Computed values

PbS3 (P21/m) was studied in r2SCAN+rVV10, where its average Bader charge of Pb equals 0.99 e and its average Bader charge of S equals -0.33 e. V₃Ni₆Ga (P2₁/m, no. 11) was studied in r2SCAN, where its average Bader charge of V equals 0.88 e, its average Bader charge of Ni equals -0.50 e and its average Bader charge of Ga equals 0.33 e. Sc₈Sb₃PTe₄ (R3̄m, no. 166) was studied in r2SCAN, where its average Bader charge of Sc equals 1.58 e, its average Bader charge of Sb equals -1.70 e, its average Bader charge of P equals -2.07 e and its average Bader charge of Te equals -1.36 e. Cs2K2HgBi2 (R-3m) was studied in r2SCAN+rVV10, where its average Bader charge of Cs equals 0.69 e, its average Bader charge of K equals 0.75 e, its average Bader charge of Hg equals -0.47 e and its average Bader charge of Bi equals -1.20 e. C₄H₉NO₃ (P2₁2₁2₁, no. 19) was studied in r2SCAN+rVV10, where its average Bader charge of C equals 0.64 e, its average Bader charge of H equals 0.27 e, its average Bader charge of O equals -1.25 e and its average Bader charge of N equals -1.19 e. Nb₃NiAl₃Si₂ (P6̄2m, no. 189) was studied in r2SCAN, where its average Bader charge of Nb equals 0.75 e, its average Bader charge of Ni equals -2.97 e, its average Bader charge of Al equals 1.67 e and its average Bader charge of Si equals -2.15 e. Within r2SCAN, Sr2Ir3O9 (I23) is found to have an average Bader charge of Sr of 1.68 e, an average Bader charge of Ir of 1.91 e and an average Bader charge of O of -1.01 e. Within r2SCAN, ScCoP (P2₁/m, no. 11) is found to have an average Bader charge of Sc of 1.55 e, an average Bader charge of Co of -0.17 e and an average Bader charge of P of -1.38 e. Within r2SCAN, Nb6VRu (I4/mmm) is found to have an average Bader charge of Nb of 0.20 e, an average Bader charge of V of 0.35 e and an average Bader charge of Ru of -1.55 e. Within r2SCAN, anhydrous magnesium oxalate (P2₁/c, no. 14) is found to have an average Bader charge of Mg of 1.78 e, an average Bader charge of C of 1.78 e and an average Bader charge of O of -1.33 e. Within r2SCAN, Sr3AuGe3 (C2/m) is found to have an average Bader charge of Sr of 1.36 e, an average Bader charge of Au of -1.05 e and an average Bader charge of Ge of -1.01 e. Y2Rh2Si (C2/c) was studied in r2SCAN, where its average Bader charge of Y equals 1.64 e, its average Bader charge of Rh equals -1.55 e and its average Bader charge of Si equals -0.19 e. Within r2SCAN, Mg₃Rh₂Ga₄ (C2/m, no. 12) is found to have an average Bader charge of Mg of 1.57 e, an average Bader charge of Rh of -1.70 e and an average Bader charge of Ga of -0.33 e. Fe₄Pt₅Ga (P4/mmm, no. 123) was studied in r2SCAN, where its average Bader charge of Fe equals 0.78 e, its average Bader charge of Pt equals -0.79 e and its average Bader charge of Ga equals 0.82 e. Fr2KMnF6 (I4/mmm) was studied in r2SCAN+U, where its average Bader charge of Fr equals 0.94 e, its average Bader charge of K equals 0.89 e, its average Bader charge of Mn equals 2.04 e and its average Bader charge of F equals -0.80 e. MnNiRuZn (P4mm) was studied in r2SCAN, where its average Bader charge of Mn equals 0.66 e, its average Bader charge of Ni equals -0.36 e, its average Bader charge of Ru equals -0.53 e and its average Bader charge of Zn equals 0.23 e.